Relaxed structures from a DFT study of the etch step (*N)(*O)2SiF + HF(g) + HF(g) → (*N)(*O)SiF2 + *OH + HF(g) (HF breaking the Si-O back bond, with a second HF as the proton's relay) on amorphous Si2N2O with 1.7 NH2, 3.4 OH and 3.4 NH per nm²

They can include metastable forms, forms that only their symmetry keeps from distorting, and reference structures, such as a clean host or a free molecule. Many lattices were held, and may come from another functional. Learned potentials proposed many of the starting structures, and made any amorphous part.

A slab (3 F, 24 H, 37 N, 18 O and 35 Si atoms), relaxed in r2SCAN+rVV10 with the first 43 atoms held:
117
Lattice="10.922 0 0 0.0679 10.7905 0 0 0 27.5" pbc="T T F"
H 0.708 9.594 6
H 10.115 7.177 6.79
N 0.896 10.101 6.853
H 7.609 5.787 6.981
H 4.85 7.588 7.139
H 3.106 3.447 7.18
H 0.412 4.178 7.151
H 6.426 8.573 7.28
H 3.903 5.499 7.486
H 7.761 3.693 7.649
O 9.733 1.228 7.785
H 4.053 0.94 7.923
N 7.094 8.241 7.956
Si 10.594 10.637 7.956
N 2.712 3.195 8.079
Si 4.576 6.609 8.206
Si 7.427 6.565 8.23
Si 10.137 7.73 8.165
N 9.49 9.339 8.226
N 7.232 0.273 8.261
Si 1.631 9.395 8.302
H 3.095 9.39 8.338
N 7.762 3.069 8.437
Si 1.142 3.917 8.402
H 6.286 0.528 8.525
Si 8.35 1.501 8.583
N 0.922 7.84 8.628
Si 3.59 1.934 8.909
Si 7.85 9.495 8.861
N 6.018 6.035 9.082
N 8.939 6.819 9.06
N 0.775 10.541 9.269
N 3.588 7.161 9.469
O 0.424 2.97 9.571
N 1.164 5.246 9.554
Si 1.85 6.815 9.665
O 4.874 2.335 9.835
O 2.588 1.441 10.069
Si 8.107 3.356 10.133
N 8.503 1.684 10.305
N 9.365 4.446 10.44
Si 9.002 6.091 10.548
Si 0.161 4.258 10.594
Si 1.454 0.444 10.609
N 7.656 9.663 10.619
Si 6.163 5.469 10.73
N 6.687 3.829 10.956
Si 3.832 7.179 11.188
Si 7.772 0.539 11.262
Si 5.563 2.575 11.286
O 10.336 6.612 11.285
N 2.102 7.261 11.346
O 2.446 10.039 11.276
N 7.525 6.308 11.384
O 4.796 5.894 11.498
N 0.422 1.045 11.881
N 6.267 1.118 11.981
O 4.392 8.375 12.144
Si 1.795 8.782 12.067
N 0.124 9.11 12.063
O 4.576 3.378 12.273
N 0.417 4.026 12.321
Si 7.961 9.208 12.331
Si 10.419 7.64 12.55
N 8.792 10.734 12.554
Si 10.466 10.614 12.68
Si 0.812 2.426 12.87
Si 8.003 6.4 13.03
N 8.819 7.909 12.974
N 2.44 2.226 13.303
Si 5.903 0.156 13.423
N 6.637 9.333 13.437
Si 3.648 3.389 13.569
Si 10.744 5.076 13.724
N 0.365 6.748 13.695
N 2.297 8.685 13.717
Si 3.971 8.966 13.662
N 4.303 10.681 13.742
N 8.985 5.159 13.77
O 3.161 4.829 14.091
N 6.831 6.422 14.248
O 10.888 2.133 14.26
O 10.735 10.457 14.307
Si 3.241 1.133 14.383
O 6.595 0.997 14.715
Si 6.43 8.054 14.712
N 4.37 2.429 14.827
O 6.86 3.668 14.808
Si 1.367 7.671 14.782
Si 7.688 5.078 15.002
N 4.764 8.21 14.953
N 0.648 4.536 15.116
Si 0.356 0.871 15.21
Si 5.985 2.421 15.31
H 4.223 7.482 15.422
N 2.037 0.696 15.512
Si 2.251 5.019 15.471
H 10.745 9.055 15.526
H 7.527 0.416 15.629
H 0.155 4.018 15.836
N 2.363 6.691 15.777
O 0.502 8.481 15.907
O 7.376 8.288 16.011
H 2.313 10.78 16.211
H 7.563 9.183 16.325
F 8.083 0.037 16.368
H 9.608 0.572 16.641
H 3.224 3.357 16.603
N 8.012 5.302 16.626
O 10.522 0.931 16.657
O 2.841 4.228 16.756
H 2.239 6.93 16.757
F 6.136 2.284 16.877
H 8.263 6.232 16.935
H 10.313 2.364 17.231
H 8.434 4.575 17.188
F 10.151 3.297 17.409

A slab (3 F, 24 H, 37 N, 18 O and 35 Si atoms), relaxed in r2SCAN+rVV10 with the first 43 atoms held:
117
Lattice="10.922 0 0 0.0679 10.7905 0 0 0 27.5" pbc="T T F"
H 0.708 9.594 6
H 10.115 7.177 6.79
N 0.896 10.101 6.853
H 7.609 5.787 6.981
H 4.85 7.588 7.139
H 3.106 3.447 7.18
H 0.412 4.178 7.151
H 6.426 8.573 7.28
H 3.903 5.499 7.486
H 7.761 3.693 7.649
O 9.733 1.228 7.785
H 4.053 0.94 7.923
N 7.094 8.241 7.956
Si 10.594 10.637 7.956
N 2.712 3.195 8.079
Si 4.576 6.609 8.206
Si 7.427 6.565 8.23
Si 10.137 7.73 8.165
N 9.49 9.339 8.226
N 7.232 0.273 8.261
Si 1.631 9.395 8.302
H 3.095 9.39 8.338
N 7.762 3.069 8.437
Si 1.142 3.917 8.402
H 6.286 0.528 8.525
Si 8.35 1.501 8.583
N 0.922 7.84 8.628
Si 3.59 1.934 8.909
Si 7.85 9.495 8.861
N 6.018 6.035 9.082
N 8.939 6.819 9.06
N 0.775 10.541 9.269
N 3.588 7.161 9.469
O 0.424 2.97 9.571
N 1.164 5.246 9.554
Si 1.85 6.815 9.665
O 4.874 2.335 9.835
O 2.588 1.441 10.069
Si 8.107 3.356 10.133
N 8.503 1.684 10.305
N 9.365 4.446 10.44
Si 9.002 6.091 10.548
Si 0.161 4.258 10.594
Si 1.454 0.443 10.611
N 7.678 9.661 10.611
Si 6.16 5.468 10.73
N 6.685 3.828 10.957
Si 3.828 7.182 11.188
Si 7.766 0.536 11.253
Si 5.557 2.573 11.293
O 10.34 6.611 11.282
N 2.098 7.263 11.344
O 2.449 10.041 11.275
N 7.522 6.309 11.384
O 4.796 5.9 11.501
N 0.429 1.042 11.894
N 6.253 1.1 11.949
O 4.374 8.384 12.14
Si 1.804 8.786 12.073
N 0.13 9.115 12.083
O 4.581 3.382 12.294
N 0.431 4.014 12.32
Si 7.959 9.196 12.314
Si 10.427 7.638 12.549
N 8.781 10.739 12.566
Si 10.466 10.618 12.699
Si 0.841 2.414 12.884
Si 8 6.404 13.028
N 8.827 7.907 12.966
N 2.466 2.213 13.336
Si 5.91 0.143 13.408
N 6.606 9.288 13.364
Si 3.667 3.376 13.606
Si 10.752 5.075 13.701
N 0.38 6.74 13.685
N 2.307 8.683 13.722
Si 3.983 8.966 13.672
N 8.998 5.164 13.75
N 4.327 10.679 13.785
O 3.183 4.8 14.184
O 10.914 2.139 14.276
N 6.872 6.428 14.288
O 10.711 10.481 14.33
H 7.663 0.953 14.4
Si 3.27 1.131 14.439
O 6.723 0.903 14.645
Si 6.45 8.076 14.693
Si 1.373 7.669 14.776
N 4.417 2.419 14.852
O 6.954 3.683 14.998
Si 7.791 5.105 15.034
N 4.781 8.193 14.951
N 0.588 4.562 15.133
Si 0.357 0.878 15.259
H 4.249 7.459 15.419
N 2.044 0.663 15.518
Si 2.191 5.005 15.511
H 10.774 9.09 15.503
Si 5.728 2.947 15.746
H 0.209 3.788 15.656
N 2.349 6.682 15.787
O 0.484 8.467 15.89
O 7.419 8.416 15.955
H 2.313 10.78 16.249
H 7.476 9.316 16.301
N 8.388 5.297 16.593
O 10.581 0.969 16.702
F 5.213 4.132 16.73
H 9.66 0.704 16.832
O 2.542 4.119 16.817
H 8.83 6.173 16.84
H 2.163 6.923 16.757
H 7.278 0.77 16.939
F 6.205 1.947 16.917
F 7.956 0.13 17.11
H 3.465 4.098 17.095
H 7.918 4.887 17.385

A slab (3 F, 24 H, 37 N, 18 O and 35 Si atoms), relaxed in r2SCAN+rVV10 with the first 43 atoms held:
117
Lattice="10.922 0 0 0.0679 10.7905 0 0 0 27.5" pbc="T T F"
H 0.708 9.594 6
H 10.115 7.177 6.79
N 0.896 10.101 6.853
H 7.609 5.787 6.981
H 4.85 7.588 7.139
H 3.106 3.447 7.18
H 0.412 4.178 7.151
H 6.426 8.573 7.28
H 3.903 5.499 7.486
H 7.761 3.693 7.649
O 9.733 1.228 7.785
H 4.053 0.94 7.923
N 7.094 8.241 7.956
Si 10.594 10.637 7.956
N 2.712 3.195 8.079
Si 4.576 6.609 8.206
Si 7.427 6.565 8.23
Si 10.137 7.73 8.165
N 9.49 9.339 8.226
N 7.232 0.273 8.261
Si 1.631 9.395 8.302
H 3.095 9.39 8.338
N 7.762 3.069 8.437
Si 1.142 3.917 8.402
H 6.286 0.528 8.525
Si 8.35 1.501 8.583
N 0.922 7.84 8.628
Si 3.59 1.934 8.909
Si 7.85 9.495 8.861
N 6.018 6.035 9.082
N 8.939 6.819 9.06
N 0.775 10.541 9.269
N 3.588 7.161 9.469
O 0.424 2.97 9.571
N 1.164 5.246 9.554
Si 1.85 6.815 9.665
O 4.874 2.335 9.835
O 2.588 1.441 10.069
Si 8.107 3.356 10.133
N 8.503 1.684 10.305
N 9.365 4.446 10.44
Si 9.002 6.091 10.548
Si 0.161 4.258 10.594
Si 1.456 0.442 10.608
N 7.653 9.664 10.618
Si 6.163 5.468 10.729
N 6.687 3.829 10.957
Si 3.834 7.176 11.186
Si 7.768 0.541 11.261
Si 5.555 2.58 11.292
O 10.338 6.61 11.284
N 2.103 7.259 11.346
O 2.449 10.037 11.271
N 7.525 6.31 11.383
O 4.797 5.893 11.497
N 0.425 1.041 11.884
N 6.266 1.123 11.986
O 4.399 8.37 12.139
Si 1.801 8.782 12.066
N 0.13 9.11 12.07
O 4.565 3.393 12.27
N 0.42 4.022 12.321
Si 7.963 9.208 12.328
N 8.793 10.734 12.549
Si 10.425 7.638 12.55
Si 10.465 10.613 12.681
Si 0.825 2.421 12.868
Si 8.003 6.407 13.027
N 8.825 7.91 12.971
N 2.447 2.223 13.304
Si 5.91 0.154 13.429
N 6.645 9.329 13.437
Si 3.66 3.381 13.589
Si 10.749 5.074 13.716
N 0.371 6.741 13.693
N 2.307 8.679 13.714
Si 3.982 8.957 13.66
N 4.313 10.666 13.739
N 8.992 5.162 13.757
O 3.176 4.808 14.153
O 10.904 2.135 14.264
N 6.845 6.415 14.258
O 10.717 10.462 14.314
Si 3.255 1.123 14.378
O 6.618 0.985 14.722
Si 6.443 8.052 14.716
N 4.398 2.391 14.793
O 6.823 3.681 14.795
Si 1.378 7.665 14.776
N 4.774 8.196 14.949
Si 7.713 5.046 14.975
N 0.617 4.551 15.136
Si 0.373 0.863 15.205
Si 5.988 2.407 15.304
H 4.232 7.466 15.414
N 2.048 0.662 15.491
Si 2.232 5.004 15.508
H 10.756 9.057 15.516
H 7.572 0.426 15.631
H 0.175 3.873 15.737
N 2.366 6.685 15.775
O 0.505 8.474 15.897
O 7.389 8.302 16.011
H 2.323 10.739 16.182
H 7.596 9.199 16.307
F 8.144 0.068 16.367
N 8.217 5.104 16.574
H 9.642 0.715 16.706
O 10.59 0.958 16.674
O 2.792 4.185 16.779
H 2.222 6.928 16.751
F 6.186 2.305 16.871
H 8.639 5.941 16.948
H 2.171 3.614 17.259
H 7.767 4.548 17.285
H 0.239 2.103 17.556
F 0.659 2.884 17.938

A slab (3 F, 24 H, 37 N, 18 O and 35 Si atoms), relaxed in r2SCAN+rVV10 with the first 43 atoms held:
117
Lattice="10.922 0 0 0.0679 10.7905 0 0 0 27.5" pbc="T T F"
H 0.708 9.594 6
H 10.115 7.177 6.79
N 0.896 10.101 6.853
H 7.609 5.787 6.981
H 4.85 7.588 7.139
H 3.106 3.447 7.18
H 0.412 4.178 7.151
H 6.426 8.573 7.28
H 3.903 5.499 7.486
H 7.761 3.693 7.649
O 9.733 1.228 7.785
H 4.053 0.94 7.923
N 7.094 8.241 7.956
Si 10.594 10.637 7.956
N 2.712 3.195 8.079
Si 4.576 6.609 8.206
Si 7.427 6.565 8.23
Si 10.137 7.73 8.165
N 9.49 9.339 8.226
N 7.232 0.273 8.261
Si 1.631 9.395 8.302
H 3.095 9.39 8.338
N 7.762 3.069 8.437
Si 1.142 3.917 8.402
H 6.286 0.528 8.525
Si 8.35 1.501 8.583
N 0.922 7.84 8.628
Si 3.59 1.934 8.909
Si 7.85 9.495 8.861
N 6.018 6.035 9.082
N 8.939 6.819 9.06
N 0.775 10.541 9.269
N 3.588 7.161 9.469
O 0.424 2.97 9.571
N 1.164 5.246 9.554
Si 1.85 6.815 9.665
O 4.874 2.335 9.835
O 2.588 1.441 10.069
Si 8.107 3.356 10.133
N 8.503 1.684 10.305
N 9.365 4.446 10.44
Si 9.002 6.091 10.548
Si 0.161 4.258 10.594
Si 1.451 0.445 10.609
N 7.654 9.659 10.619
Si 6.159 5.465 10.726
N 6.688 3.829 10.955
Si 3.832 7.185 11.188
Si 7.769 0.539 11.261
Si 5.566 2.568 11.29
O 10.332 6.612 11.292
N 2.101 7.263 11.346
O 2.442 10.038 11.273
N 7.522 6.308 11.379
O 4.797 5.9 11.499
N 0.419 1.043 11.884
N 6.271 1.115 11.977
O 4.393 8.382 12.141
Si 1.792 8.785 12.067
N 0.122 9.112 12.085
O 4.594 3.383 12.284
N 0.415 4.021 12.322
Si 7.963 9.214 12.333
N 8.795 10.732 12.548
Si 10.418 7.64 12.558
Si 10.464 10.621 12.701
Si 0.822 2.416 12.867
Si 7.997 6.404 13.017
N 8.816 7.907 12.98
N 2.449 2.231 13.29
N 6.646 9.339 13.449
Si 5.931 0.191 13.468
Si 3.656 3.39 13.574
Si 10.752 5.073 13.711
N 0.365 6.74 13.698
N 2.298 8.687 13.715
Si 3.968 8.994 13.653
N 4.318 10.695 13.742
N 8.983 5.159 13.762
O 3.155 4.832 14.09
N 6.836 6.425 14.248
O 10.905 2.156 14.267
O 10.726 10.49 14.327
Si 3.246 1.139 14.387
O 6.601 1.043 14.712
Si 6.406 8.06 14.669
N 4.357 2.446 14.844
Si 1.365 7.68 14.778
N 4.755 8.214 14.94
O 6.808 3.736 14.982
Si 7.725 5.08 14.99
N 0.601 4.58 15.162
Si 0.346 0.896 15.26
Si 5.973 2.393 15.359
H 4.206 7.489 15.405
N 2.04 0.689 15.49
Si 2.243 5.022 15.468
H 10.807 9.14 15.501
H 0.33 3.69 15.556
N 2.349 6.691 15.777
O 0.471 8.472 15.887
O 7.305 8.375 16.038
H 2.264 0.07 16.262
H 7.727 7.582 16.423
H 3.33 3.389 16.514
N 8.291 5.47 16.553
H 9.294 5.597 16.639
O 10.651 0.994 16.721
O 2.815 4.181 16.726
H 2.221 6.932 16.756
F 6.003 2.292 16.936
H 6.896 9.437 16.948
H 9.71 0.968 16.983
H 7.944 4.946 17.347
F 6.591 10.18 17.527
H 7.571 0.451 17.669
F 8.288 1.087 17.764

A slab (3 F, 24 H, 37 N, 18 O and 35 Si atoms), relaxed in r2SCAN+rVV10 with the first 43 atoms held:
117
Lattice="10.922 0 0 0.0679 10.7905 0 0 0 27.5" pbc="T T F"
H 0.708 9.594 6
H 10.115 7.177 6.79
N 0.896 10.101 6.853
H 7.609 5.787 6.981
H 4.85 7.588 7.139
H 3.106 3.447 7.18
H 0.412 4.178 7.151
H 6.426 8.573 7.28
H 3.903 5.499 7.486
H 7.761 3.693 7.649
O 9.733 1.228 7.785
H 4.053 0.94 7.923
N 7.094 8.241 7.956
Si 10.594 10.637 7.956
N 2.712 3.195 8.079
Si 4.576 6.609 8.206
Si 7.427 6.565 8.23
Si 10.137 7.73 8.165
N 9.49 9.339 8.226
N 7.232 0.273 8.261
Si 1.631 9.395 8.302
H 3.095 9.39 8.338
N 7.762 3.069 8.437
Si 1.142 3.917 8.402
H 6.286 0.528 8.525
Si 8.35 1.501 8.583
N 0.922 7.84 8.628
Si 3.59 1.934 8.909
Si 7.85 9.495 8.861
N 6.018 6.035 9.082
N 8.939 6.819 9.06
N 0.775 10.541 9.269
N 3.588 7.161 9.469
O 0.424 2.97 9.571
N 1.164 5.246 9.554
Si 1.85 6.815 9.665
O 4.874 2.335 9.835
O 2.588 1.441 10.069
Si 8.107 3.356 10.133
N 8.503 1.684 10.305
N 9.365 4.446 10.44
Si 9.002 6.091 10.548
Si 0.161 4.258 10.594
Si 1.45 0.448 10.607
N 7.668 9.66 10.622
Si 6.165 5.475 10.736
N 6.688 3.832 10.954
Si 3.831 7.188 11.181
Si 7.779 0.537 11.264
Si 5.566 2.572 11.286
O 10.338 6.614 11.279
N 2.099 7.264 11.342
O 2.443 10.042 11.264
N 7.528 6.312 11.403
O 4.801 5.91 11.507
N 0.425 1.047 11.882
N 6.27 1.11 11.97
O 4.384 8.412 12.098
Si 1.789 8.79 12.053
N 0.12 9.118 12.068
O 4.595 3.376 12.288
N 0.433 4.018 12.316
Si 7.975 9.208 12.334
Si 10.434 7.639 12.546
N 8.798 10.736 12.562
Si 10.474 10.625 12.701
Si 0.839 2.417 12.869
Si 8.023 6.417 13.047
N 8.841 7.917 12.986
N 2.464 2.212 13.309
Si 5.914 0.155 13.423
N 6.65 9.323 13.443
Si 3.669 3.373 13.587
Si 3.951 8.972 13.625
Si 10.766 5.068 13.708
N 0.382 6.733 13.681
N 2.281 8.698 13.701
N 4.318 10.671 13.736
N 9.008 5.156 13.755
O 3.183 4.814 14.114
O 10.919 2.154 14.264
N 6.924 6.459 14.335
O 10.759 10.496 14.325
Si 3.263 1.117 14.406
O 6.63 1.018 14.682
Si 6.374 8.06 14.71
N 4.384 2.415 14.85
O 6.789 3.722 14.784
Si 1.365 7.675 14.769
N 4.706 8.098 14.843
Si 7.756 5.03 14.991
N 0.631 4.561 15.139
Si 0.378 0.907 15.258
Si 6.004 2.413 15.305
H 4.14 7.384 15.302
H 7.651 0.385 15.524
N 2.062 0.696 15.523
Si 2.252 5.014 15.478
H 10.835 9.161 15.462
H 0.267 3.766 15.642
N 2.349 6.687 15.768
O 0.462 8.471 15.868
O 6.948 8.562 16.167
H 7.747 9.11 16.213
F 8.358 10.764 16.153
H 2.298 0.092 16.304
H 3.257 3.362 16.595
N 8.304 5.009 16.573
O 10.635 1.031 16.713
H 2.26 6.949 16.745
H 5.706 9.693 16.697
H 9.696 0.797 16.765
O 2.821 4.206 16.761
F 6.243 2.346 16.866
H 8.933 5.707 16.937
F 5.114 10.418 16.86
H 7.828 4.495 17.299

A slab (3 F, 24 H, 37 N, 18 O and 35 Si atoms), relaxed in r2SCAN+rVV10 with the first 43 atoms held:
117
Lattice="10.922 0 0 0.0679 10.7905 0 0 0 27.5" pbc="T T F"
H 0.708 9.594 6
H 10.115 7.177 6.79
N 0.896 10.101 6.853
H 7.609 5.787 6.981
H 4.85 7.588 7.139
H 3.106 3.447 7.18
H 0.412 4.178 7.151
H 6.426 8.573 7.28
H 3.903 5.499 7.486
H 7.761 3.693 7.649
O 9.733 1.228 7.785
H 4.053 0.94 7.923
N 7.094 8.241 7.956
Si 10.594 10.637 7.956
N 2.712 3.195 8.079
Si 4.576 6.609 8.206
Si 7.427 6.565 8.23
Si 10.137 7.73 8.165
N 9.49 9.339 8.226
N 7.232 0.273 8.261
Si 1.631 9.395 8.302
H 3.095 9.39 8.338
N 7.762 3.069 8.437
Si 1.142 3.917 8.402
H 6.286 0.528 8.525
Si 8.35 1.501 8.583
N 0.922 7.84 8.628
Si 3.59 1.934 8.909
Si 7.85 9.495 8.861
N 6.018 6.035 9.082
N 8.939 6.819 9.06
N 0.775 10.541 9.269
N 3.588 7.161 9.469
O 0.424 2.97 9.571
N 1.164 5.246 9.554
Si 1.85 6.815 9.665
O 4.874 2.335 9.835
O 2.588 1.441 10.069
Si 8.107 3.356 10.133
N 8.503 1.684 10.305
N 9.365 4.446 10.44
Si 9.002 6.091 10.548
Si 0.161 4.258 10.594
Si 1.457 0.44 10.609
N 7.655 9.653 10.608
Si 6.164 5.467 10.73
N 6.686 3.827 10.955
Si 7.768 0.531 11.247
Si 3.832 7.172 11.189
Si 5.567 2.566 11.286
O 10.34 6.606 11.284
N 2.103 7.255 11.347
O 2.453 10.035 11.27
N 7.524 6.305 11.393
O 4.793 5.884 11.497
N 0.434 1.042 11.891
N 6.261 1.1 11.946
O 4.39 8.366 12.147
Si 1.804 8.78 12.066
N 0.133 9.107 12.057
O 4.606 3.354 12.315
N 0.415 4.02 12.326
Si 7.962 9.204 12.315
Si 10.425 7.639 12.545
N 8.797 10.726 12.53
Si 10.464 10.609 12.669
Si 0.821 2.423 12.883
Si 8.006 6.406 13.039
N 8.826 7.911 12.968
N 2.448 2.232 13.332
Si 5.915 0.164 13.413
N 6.628 9.331 13.402
Si 3.666 3.383 13.602
Si 10.742 5.075 13.724
N 0.366 6.746 13.695
N 2.304 8.682 13.718
Si 3.979 8.974 13.663
N 4.307 10.688 13.741
N 8.981 5.158 13.78
O 3.178 4.828 14.109
O 10.893 2.125 14.274
N 6.861 6.462 14.287
O 10.714 10.442 14.301
Si 3.244 1.126 14.406
O 6.614 1.009 14.65
Si 6.446 8.104 14.708
Si 1.372 7.668 14.779
N 4.37 2.43 14.887
O 6.851 3.7 14.89
Si 7.703 5.104 15.032
N 4.777 8.233 14.963
N 0.644 4.543 15.121
Si 0.34 0.844 15.207
Si 6.02 2.38 15.272
H 4.251 7.493 15.429
N 2.021 0.666 15.513
Si 2.251 5.018 15.478
H 10.726 9.025 15.515
H 0.172 3.973 15.814
N 2.363 6.69 15.782
O 0.501 8.478 15.903
O 7.407 8.434 15.986
H 2.292 10.726 16.189
H 7.401 9.323 16.362
H 3.314 3.391 16.542
N 8.063 5.359 16.647
H 9.602 0.509 16.725
O 10.493 0.896 16.653
O 2.82 4.195 16.753
H 2.22 6.927 16.76
F 6.245 2.15 16.862
H 8.331 6.295 16.924
H 7.282 0.916 17.176
H 10.274 2.327 17.242
H 8.521 4.649 17.202
F 7.891 0.197 17.274
F 10.085 3.25 17.438

A slab (2 F, 23 H, 37 N, 18 O and 35 Si atoms), relaxed in r2SCAN+rVV10 with the first 43 atoms held:
115
Lattice="10.922 0 0 0.0679 10.7905 0 0 0 27.5" pbc="T T F"
H 0.708 9.594 6
H 10.115 7.177 6.79
N 0.896 10.101 6.853
H 7.609 5.787 6.981
H 4.85 7.588 7.139
H 3.106 3.447 7.18
H 0.412 4.178 7.151
H 6.426 8.573 7.28
H 3.903 5.499 7.486
H 7.761 3.693 7.649
O 9.733 1.228 7.785
H 4.053 0.94 7.923
N 7.094 8.241 7.956
Si 10.594 10.637 7.956
N 2.712 3.195 8.079
Si 4.576 6.609 8.206
Si 7.427 6.565 8.23
Si 10.137 7.73 8.165
N 9.49 9.339 8.226
N 7.232 0.273 8.261
Si 1.631 9.395 8.302
H 3.095 9.39 8.338
N 7.762 3.069 8.437
Si 1.142 3.917 8.402
H 6.286 0.528 8.525
Si 8.35 1.501 8.583
N 0.922 7.84 8.628
Si 3.59 1.934 8.909
Si 7.85 9.495 8.861
N 6.018 6.035 9.082
N 8.939 6.819 9.06
N 0.775 10.541 9.269
N 3.588 7.161 9.469
O 0.424 2.97 9.571
N 1.164 5.246 9.554
Si 1.85 6.815 9.665
O 4.874 2.335 9.835
O 2.588 1.441 10.069
Si 8.107 3.356 10.133
N 8.503 1.684 10.305
N 9.365 4.446 10.44
Si 9.002 6.091 10.548
Si 0.161 4.258 10.594
Si 1.455 0.442 10.609
N 7.676 9.66 10.607
Si 6.162 5.468 10.73
N 6.685 3.828 10.956
Si 3.828 7.178 11.187
Si 7.764 0.536 11.251
Si 5.557 2.574 11.294
O 10.341 6.606 11.284
N 2.098 7.259 11.345
O 2.45 10.039 11.27
N 7.523 6.308 11.39
O 4.797 5.898 11.501
N 0.435 1.043 11.895
N 6.254 1.1 11.948
O 4.37 8.382 12.135
Si 1.804 8.785 12.067
N 0.13 9.114 12.068
O 4.587 3.382 12.3
N 0.43 4.014 12.321
Si 7.958 9.194 12.307
Si 10.427 7.641 12.545
N 8.782 10.735 12.559
Si 10.464 10.615 12.687
Si 0.852 2.415 12.884
Si 8.003 6.407 13.035
N 8.829 7.91 12.965
N 2.473 2.218 13.343
Si 5.914 0.142 13.407
N 6.602 9.284 13.35
Si 3.684 3.374 13.62
Si 10.748 5.078 13.698
N 0.373 6.745 13.689
N 2.302 8.686 13.719
Si 3.979 8.968 13.663
N 8.995 5.162 13.752
N 4.326 10.676 13.773
O 3.192 4.799 14.191
O 10.932 2.133 14.283
N 6.886 6.443 14.306
O 10.711 10.468 14.317
Si 3.283 1.131 14.438
H 7.654 0.932 14.486
O 6.702 0.881 14.663
Si 6.441 8.086 14.685
Si 1.371 7.672 14.775
N 4.421 2.411 14.862
N 4.772 8.19 14.942
O 6.939 3.682 14.991
Si 7.784 5.091 15.037
N 0.586 4.568 15.132
Si 0.366 0.854 15.235
H 4.246 7.446 15.399
N 2.052 0.631 15.513
Si 2.193 5.004 15.509
H 10.748 9.066 15.542
H 0.217 3.767 15.618
Si 5.747 2.91 15.777
N 2.346 6.682 15.785
O 0.501 8.475 15.904
O 7.385 8.501 15.957
H 2.313 10.638 16.129
H 7.304 9.414 16.253
O 10.455 0.892 16.623
N 8.386 5.279 16.597
F 5.199 4.13 16.716
O 2.538 4.117 16.819
H 8.847 6.143 16.848
H 2.162 6.922 16.756
F 6.223 1.943 16.933
H 3.473 4.067 17.059
H 10.899 1.219 17.409
H 7.897 4.877 17.383

A slab (2 F, 23 H, 37 N, 18 O and 35 Si atoms), relaxed in r2SCAN+rVV10 with the first 43 atoms held:
115
Lattice="10.922 0 0 0.0679 10.7905 0 0 0 27.5" pbc="T T F"
H 0.708 9.594 6
H 10.115 7.177 6.79
N 0.896 10.101 6.853
H 7.609 5.787 6.981
H 4.85 7.588 7.139
H 3.106 3.447 7.18
H 0.412 4.178 7.151
H 6.426 8.573 7.28
H 3.903 5.499 7.486
H 7.761 3.693 7.649
O 9.733 1.228 7.785
H 4.053 0.94 7.923
N 7.094 8.241 7.956
Si 10.594 10.637 7.956
N 2.712 3.195 8.079
Si 4.576 6.609 8.206
Si 7.427 6.565 8.23
Si 10.137 7.73 8.165
N 9.49 9.339 8.226
N 7.232 0.273 8.261
Si 1.631 9.395 8.302
H 3.095 9.39 8.338
N 7.762 3.069 8.437
Si 1.142 3.917 8.402
H 6.286 0.528 8.525
Si 8.35 1.501 8.583
N 0.922 7.84 8.628
Si 3.59 1.934 8.909
Si 7.85 9.495 8.861
N 6.018 6.035 9.082
N 8.939 6.819 9.06
N 0.775 10.541 9.269
N 3.588 7.161 9.469
O 0.424 2.97 9.571
N 1.164 5.246 9.554
Si 1.85 6.815 9.665
O 4.874 2.335 9.835
O 2.588 1.441 10.069
Si 8.107 3.356 10.133
N 8.503 1.684 10.305
N 9.365 4.446 10.44
Si 9.002 6.091 10.548
Si 0.161 4.258 10.594
Si 1.458 0.439 10.608
N 7.65 9.662 10.607
Si 6.16 5.466 10.727
N 6.685 3.829 10.955
Si 3.83 7.178 11.186
Si 7.768 0.541 11.261
Si 5.556 2.577 11.298
O 10.341 6.605 11.284
N 2.1 7.255 11.346
O 2.452 10.033 11.265
N 7.521 6.309 11.382
O 4.797 5.897 11.5
N 0.441 1.041 11.895
N 6.264 1.119 11.976
O 4.377 8.381 12.134
Si 1.807 8.781 12.066
N 0.135 9.11 12.076
O 4.585 3.391 12.302
N 0.435 4.011 12.322
Si 7.961 9.198 12.306
Si 10.426 7.639 12.546
N 8.801 10.717 12.533
Si 10.469 10.615 12.687
Si 0.859 2.411 12.879
Si 7.998 6.405 13.021
N 8.826 7.905 12.964
N 2.479 2.218 13.343
Si 5.922 0.153 13.423
N 6.614 9.296 13.373
Si 3.685 3.377 13.625
Si 10.754 5.076 13.691
N 8.998 5.162 13.741
N 0.375 6.739 13.686
N 2.305 8.683 13.718
Si 3.98 8.973 13.659
N 4.321 10.678 13.755
O 3.18 4.798 14.198
O 0.02 2.146 14.283
N 6.871 6.432 14.285
O 10.727 10.482 14.318
Si 3.288 1.129 14.44
O 6.715 0.906 14.664
Si 6.44 8.082 14.678
Si 1.37 7.674 14.77
N 4.432 2.414 14.862
N 4.774 8.193 14.937
O 6.931 3.724 15.045
Si 7.796 5.111 15.022
Si 0.378 0.871 15.245
N 0.559 4.585 15.157
H 7.075 0.283 15.308
H 4.243 7.457 15.401
N 2.057 0.656 15.523
H 0.287 3.688 15.532
Si 2.183 5.01 15.517
H 10.784 9.113 15.471
Si 5.751 2.902 15.793
N 2.333 6.687 15.79
O 0.465 8.47 15.875
O 7.362 8.581 15.94
H 2.331 10.768 16.25
H 7.847 7.877 16.392
N 8.431 5.495 16.552
H 9.433 5.635 16.613
H 9.629 0.837 16.732
O 10.581 0.952 16.691
O 2.528 4.121 16.82
F 5.191 4.075 16.782
H 2.162 6.936 16.76
F 6.265 1.912 16.922
H 3.461 4.049 17.063
H 8.078 5.046 17.385
